First-principles data

harmonic transition-state theory on r²SCAN+rVV10//rev-vdW-DF2 gives the reaction Ta(NH3)F2* → Ta(NH2)(HF)F* on N-terminated ε-TaN(10-11) (remark: the same calculation in rev-vdW-DF2 missed its lab check on barriers; only an estimate, as no saddle converged; further bonds break past the saddle) a base-10 logarithm of the forward reaction rate constant in s⁻¹ at 200 °C of -10.0, a base-10 logarithm of the forward reaction rate constant in s⁻¹ at 300 °C of -5.9, a base-10 logarithm of the forward reaction rate constant in s⁻¹ at 400 °C of -3.1 and a 300 °C reverse rate constant, log10(k/s⁻¹) of 4.2.

harmonic transition-state theory on rev-vdW-DF2 predicts that the elementary step CH3NCH2* → CH3NCH* + H* at the Al/Ir-terminated (110) surface of IrAl (remark: this method missed its lab check on barriers; the saddle has no imaginary mode on a rigid slab) has a base-10 logarithm of the forward reaction rate constant in s⁻¹ at 200 °C of 8.7, a base-10 logarithm of the forward reaction rate constant in s⁻¹ at 300 °C of 9.4, a base-10 logarithm of the forward reaction rate constant in s⁻¹ at 400 °C of 10.0, a log10 k_b (s⁻¹ per site, unit coverages) at 300 °C of 3.9 and a log10 of the reactive sticking coefficient at 300 °C of 0.0.

harmonic transition-state theory on rev-vdW-DF2 gives the loss of one H atom from adsorbed CH3CH2CH to the Rh(211) surface, leaving CH3CH2C* and H* (remark: this method missed its lab check on barriers) a base-10 logarithm of the forward reaction rate constant in s⁻¹ at 200 °C of 11.5, a base-10 logarithm of the forward reaction rate constant in s⁻¹ at 300 °C of 11.8, a base-10 logarithm of the forward reaction rate constant in s⁻¹ at 400 °C of 11.9 and a log10 k_b (s⁻¹ per site, unit coverages) at 300 °C of 5.9.

harmonic transition-state theory on optB88-vdW//rev-vdW-DF2 gives Co(PF3)4* dissociation into Co(PF3)3* and PF3* on the Al/Co-terminated CoAl(110) surface (remark: the same calculation in rev-vdW-DF2 missed its lab check on barriers) a base-10 logarithm of the forward reaction rate constant in s⁻¹ at 200 °C of 10.3, a base-10 logarithm of the forward reaction rate constant in s⁻¹ at 300 °C of 10.8, a base-10 logarithm of the forward reaction rate constant in s⁻¹ at 400 °C of 11.2 and a log10 k_b (s⁻¹ per site, unit coverages) at 300 °C of -3.7.

harmonic transition-state theory on r²SCAN+rVV10//rev-vdW-DF2 gives Ti(CH3)2* dissociation into Ti(CH3)* and CH3* on the N/Ti-terminated TiN(100) surface (remark: the same calculation in rev-vdW-DF2 missed its lab check on barriers) a base-10 logarithm of the forward reaction rate constant in s⁻¹ at 200 °C of -2.6, a base-10 logarithm of the forward reaction rate constant in s⁻¹ at 300 °C of 0.5, a base-10 logarithm of the forward reaction rate constant in s⁻¹ at 400 °C of 2.7 and a log10 k_b (s⁻¹ per site, unit coverages) at 300 °C of 11.3.

harmonic transition-state theory on RPBE//rev-vdW-DF2 predicts that the reaction RuO3* → RuO2* + O* on Ru(0001) precovered with 9.8 O per nm² (1.02 nm² cell) has a base-10 logarithm of the forward reaction rate constant in s⁻¹ at 200 °C of 9.5, a base-10 logarithm of the forward reaction rate constant in s⁻¹ at 300 °C of 10.2, a base-10 logarithm of the forward reaction rate constant in s⁻¹ at 400 °C of 10.7 and a log10 k_b (s⁻¹ per site, unit coverages) at 300 °C of 5.7.

harmonic transition-state theory on optB88-vdW//rev-vdW-DF2 gives splitting of CH2CO* into co-products CH2* and CO* on the (111) face of platinum (remark: the same calculation in rev-vdW-DF2 missed its lab check on barriers) a base-10 logarithm of the forward reaction rate constant in s⁻¹ at 200 °C of 3.6, a base-10 logarithm of the forward reaction rate constant in s⁻¹ at 300 °C of 5.4, a base-10 logarithm of the forward reaction rate constant in s⁻¹ at 400 °C of 6.7, a log10 k_b (s⁻¹ per site, unit coverages) at 300 °C of 1.6 and a log10 of the reactive sticking coefficient at 300 °C of 0.0.

harmonic transition-state theory on r²SCAN+rVV10//rev-vdW-DF2 predicts that the formation of TiBr3* and an adsorbed bromine atom from TiBr4* on silicon-terminated C49-type TiSi2(021) (Miller indices for a < c < b) (remark: the same calculation in rev-vdW-DF2 missed its lab check on barriers; DFT didn't follow the whole path) has a base-10 logarithm of the forward reaction rate constant in s⁻¹ at 200 °C of 11.8, a base-10 logarithm of the forward reaction rate constant in s⁻¹ at 300 °C of 11.9, a base-10 logarithm of the forward reaction rate constant in s⁻¹ at 400 °C of 11.9 and a log10 of the reactive sticking coefficient at 300 °C of -0.6.

harmonic transition-state theory on rev-vdW-DF2 gives the dissociation of adsorbed 1,3-cyclohexadiene into adsorbed cyclo[CH2CHCHCHCHCH] and adsorbed H on Mo(111) (chd: 1,3-cyclohexadiene) (remark: this method missed its lab check on barriers) a base-10 logarithm of the forward reaction rate constant in s⁻¹ at 200 °C of 11.4, a base-10 logarithm of the forward reaction rate constant in s⁻¹ at 300 °C of 11.7, a base-10 logarithm of the forward reaction rate constant in s⁻¹ at 400 °C of 11.9, a log10 k_b (s⁻¹ per site, unit coverages) at 300 °C of 8.6 and a log10 of the reactive sticking coefficient at 300 °C of 0.0.

harmonic transition-state theory on rev-vdW-DF2 predicts that the decomposition CH2OH* → CHOH* + H* over Ni-terminated δ-Ni2Si(100), indexed with b < a < c (remark: this method missed its lab check on barriers) has a base-10 logarithm of the forward reaction rate constant in s⁻¹ at 200 °C of 8.9, a base-10 logarithm of the forward reaction rate constant in s⁻¹ at 300 °C of 9.7, a base-10 logarithm of the forward reaction rate constant in s⁻¹ at 400 °C of 10.2 and a log10 k_b (s⁻¹ per site, unit coverages) at 300 °C of 10.6.

harmonic transition-state theory on rev-vdW-DF2 predicts that Cl atom transfer from adsorbed TiCl2 to the Al-terminated Al3Ti(110) surface, leaving TiCl* (remark: this method missed its lab check on barriers) has a base-10 logarithm of the forward reaction rate constant in s⁻¹ at 200 °C of 4.0, a base-10 logarithm of the forward reaction rate constant in s⁻¹ at 300 °C of 5.6, a base-10 logarithm of the forward reaction rate constant in s⁻¹ at 400 °C of 6.7 and a log10 k_b (s⁻¹ per site, unit coverages) at 300 °C of 10.9.

harmonic transition-state theory on r²SCAN+rVV10//rev-vdW-DF2 predicts that H atom transfer from adsorbed HCN to the Si-terminated CoSi2(111) surface, leaving CN* (remark: the same calculation in rev-vdW-DF2 missed its lab check on barriers) has a base-10 logarithm of the forward reaction rate constant in s⁻¹ at 200 °C of 1.3, a base-10 logarithm of the forward reaction rate constant in s⁻¹ at 300 °C of 3.4, a base-10 logarithm of the forward reaction rate constant in s⁻¹ at 400 °C of 4.9, a log10 k_b (s⁻¹ per site, unit coverages) at 300 °C of 4.1 and a log10 of the reactive sticking coefficient at 300 °C of -0.2.